Calculated properties

ordered Na0.5Li0.5Cl0.75Br0.25 in P4/mmm by r²SCAN (remark: doubtful: the cell and its end members may not have kept one structure) -> mixing energy relative to Li4Cl3Br and Na4Cl3Br in the Pm-3m structure 24.61 meV atom⁻¹